GaSn (space group P-6m2) / rMS-RPBEl (remark: doubtful) / mean Fermi velocity 13.17 10⁵ m/s
MgNbPt2 (space group P4/mmm) / r²SCAN-L (remark: doubtful) / mean Fermi velocity 5.629 10⁵ m/s
hexagonal close-packed Rh / r²SCAN+rVV10 (remark: doubtful) / mean Fermi velocity 3.964 10⁵ m/s
CdCuZn₂ intermetallic (space group P4/mmm, No. 123), on the lattice of AgCuZn2 / HLE17 (remark: doubtful) / mean Fermi velocity 12.89 10⁵ m/s
CaPtLi₂ intermetallic (space group P4/mmm, No. 123) / r²SCAN (remark: doubtful) / mean Fermi velocity 5.277 10⁵ m/s
RuPt₃ intermetallic (space group Pmmm, No. 47) / rSCAN (remark: doubtful) / mean Fermi velocity 3.441 10⁵ m/s
SnAuAgIn intermetallic (space group I4̄m2, No. 119) / AM05 (remark: doubtful) / mean Fermi velocity 9.743 10⁵ m/s
AuIn₂ intermetallic (space group P4/mmm, No. 123), on the lattice of PdIn2 / GGA-PBEsol (remark: doubtful) / mean Fermi velocity 10.84 10⁵ m/s
TiZn₂Sb (titanium zinc antimonide) (space group P4/mmm, No. 123) / r²SCAN+SOC (remark: doubtful) / mean Fermi velocity 4.707 10⁵ m/s
TiZnIn₂ intermetallic (space group P4/mmm, No. 123), on the lattice of ScZnIn2 / r²SCAN (remark: doubtful) / mean Fermi velocity 5.700 10⁵ m/s
Sc2AuIn (space group P4/mmm), at 1 GPa / HSE (remark: doubtful) / mean Fermi velocity 6.152 10⁵ m/s
SrPtSb₂ (strontium platinum antimonide) (space group Cmmm, No. 65) / r²SCAN (remark: doubtful) / mean Fermi velocity 5.453 10⁵ m/s
Re3Ga (space group Fm-3m) / HSE (remark: doubtful) / mean Fermi velocity 3.827 10⁵ m/s
Hf₂RhNi intermetallic (space group P4/mmm, No. 123) / r²SCAN (remark: doubtful) / mean Fermi velocity 4.340 10⁵ m/s
NiAs-type VP, started as NiAs type / MS2 (remark: doubtful) / mean Fermi velocity 2.311 10⁵ m/s
ordered ZrW₀.₅Mo₀.₅ (space group P4mm, No. 99) / r²SCAN (remark: doubtful) / mean Fermi velocity 3.691 10⁵ m/s
SrPtZn (space group P-6m2) / r²SCAN+SOC (remark: doubtful) / mean Fermi velocity 6.308 10⁵ m/s
Pd₃Cu intermetallic (space group Pm3̄m, No. 221) / HSE (remark: doubtful) / mean Fermi velocity 4.026 10⁵ m/s
CdSn intermetallic (space group Pm3̄m, No. 221) / LDA+SOC (remark: doubtful) / mean Fermi velocity 11.64 10⁵ m/s
ZrZnAl2 (space group P4/mmm) / GGA-PBEsol (remark: doubtful) / mean Fermi velocity 8.042 10⁵ m/s
Pd₂InSn intermetallic (space group P4/mmm, No. 123), on the lattice of Pd2InAl / HSE (remark: doubtful) / mean Fermi velocity 10.61 10⁵ m/s
Al₂ScSn intermetallic (space group P4/mmm, No. 123) / rSCAN (remark: doubtful) / mean Fermi velocity 6.337 10⁵ m/s
Hf₃Ag intermetallic (space group P4/mmm, No. 123) / optPBE-vdW (remark: doubtful) / mean Fermi velocity 2.579 10⁵ m/s
HfPd (space group P4/nmm) / GGA-PBEsol (remark: doubtful) / mean Fermi velocity 2.779 10⁵ m/s
In₂SnPb intermetallic (space group I4̄m2, No. 119), +1% uniaxial strain along [010] / PBEsol+D3(BJ) (remark: doubtful) / mean Fermi velocity 9.641 10⁵ m/s
LuSi (space group Cmcm) / MS-B86bl (remark: doubtful) / mean Fermi velocity 5.212 10⁵ m/s
AgB (silver boride) (space group R3̄m, No. 166) / r²SCAN+rVV10 (remark: doubtful) / mean Fermi velocity 8.786 10⁵ m/s
Sr2CuAl (space group R3m) / r²SCAN (remark: doubtful) / mean Fermi velocity 3.229 10⁵ m/s
ScZnGaSi (scandium zinc gallium silicide) (space group Pmmm, No. 47), on the lattice of ScZnGaAl / SCAN (remark: doubtful) / mean Fermi velocity 6.472 10⁵ m/s
MgScZnPt intermetallic (space group P4mm, No. 99) / HSE (remark: doubtful) / mean Fermi velocity 5.680 10⁵ m/s
α-IrV (space group Cmmm, No. 65) / WC / mean Fermi velocity 2.797 10⁵ m/s
PdCd intermetallic (space group Pm3̄m, No. 221) / LAK (remark: doubtful) / mean Fermi velocity 7.983 10⁵ m/s